DFT results

ωB97X-D3(BJ) run on gaseous Pd(PF3)2, name: bis(trifluorophosphine)palladium finished: Pd–P distance (center to ligand) = 2.213 Å, angle P-Pd-P = 142 °